formula	symmetry	system	theory	result
Ca4HfP2Se3	R-3m	-	r2SCAN+rVV10	volume 23.5 Å³ per atom
LiTaO2	P-6m2	-	r2SCAN	density 9.54 g/cm³; energy above competing phases 16 meV/atom; cohesive energy 6.35 eV/atom
BiCd5Cu12Ge5InTe24	C2	-	HSEsol	net magnetic moment 0.00 μB per atom
Te48Zr25	P2/m	-	r2SCAN	shear modulus 18 GPa; Young's modulus 44 GPa
Pt3IrS4	Cmmm	-	r2SCAN	bulk modulus 135 GPa
Ca2CuO3	Immm	-	r2SCAN	shear modulus 71 GPa; Young's modulus 179 GPa
NiO6V2	C2/c	-	r2SCAN+U	bulk modulus 71 GPa
CsP2RbSn2	Pmc2_1	-	r2SCAN	volume 34.5 Å³ per atom
BBi3Ge5O18Po	P1	-	r2SCANh	formation energy -1.65 eV per atom
Rh5Sc	Cmmm	-	r2SCAN	density 10.69 g/cm³; energy above competing phases 58 meV/atom; cohesive energy 5.61 eV/atom; states at Fermi level 1.11 per eV per atom
AlC3NSi3	P3m1	Al-site Be	the study of a defect (r2SCAN, against HSE06's band edges, with one trapped carrier's self-interaction removed)	defect's formation energy in mid-gap, under the growth that favours it 0.66 eV
AlLiMg2O8V4	I-42d	-	r2SCAN+U	density 4.54 g/cm³; energy above competing phases 32 meV/atom